Q: What does optB88-vdW//rev-vdW-DF2 give for ligand loss from Mo(N(CH3)2)2* to give Mo(N(CH3)2)* and N(CH3)2* on Mo(110) (remark: this method puts whole depositions too far uphill)?
A: The surface reaction energy ΔE, each adsorbate in its own cell is 0.59 eV.

Q: What does optB88-vdW//rev-vdW-DF2 give for the reaction RuO(PhEt)* → Ru(PhEt)* + O* on Ru(10-11) (PhEt: ethylbenzene) (remark: this method puts whole depositions too far uphill)?
A: The surface reaction energy ΔE, each adsorbate in its own cell is -0.42 eV.